First-principles data

compound & symmetry & system & method & remark & result \\
\hline
CaSi & Cmcm & interstitial Si & DFT-PBEsol & the same calculation in r2SCAN missed its lab check on diffusion in compounds; a lower path may exist & c-direction migration barrier E$_{m}$ (reference: lowest metastable intermediate on the path) 0.01 eV \\
NiSi & Pnma & Ni on Si's site paired with one Si vacancy & RPBE & the same calculation in r2SCAN missed its lab check on diffusion in compounds; its lowest form is Ni vacancy plus 2 × Ni on Si's site; a lower path may exist & c-direction migration barrier E$_{m}$ (reference: lowest metastable intermediate on the path) 1.34 eV; transition-state energy for migration along the c axis, referenced to the unreconstructed defect 1.41 eV \\
AlCu$_{3}$ & Pmmn & Cu_Al-V_Al pair, with the a axis shorter than b & DFT-r2SCAN & this method missed its lab check on diffusion in compounds; its lowest form is Cu vacancy plus 2 × Cu on Al's site & diffusion barrier along [010] with the lowest metastable state along the pathway as the energy zero 0.85 eV; saddle-point energy relative to the unreconstructed defect, along b 0.80 eV \\